DFT results

Crystal & System & Theory & Remark & Harmonic frequency of the defect's highest localized mode with the host clamped [cm^-1] & Bader charge on that F atom [e] \\
\hline
fluorine incorporated in place of oxygen in an amorphous InGaZnO$_{4}$ network quenched at 270 kelvin per picosecond & charge +1, as a fluoride ion, with F bonded to Zn at 1.98 Å, Zn at 2.09 Å, In at 2.36 Å, Zn at 2.45 Å & DFT (r2SCAN) & a learned potential made the glass & 369 & -0.79 \\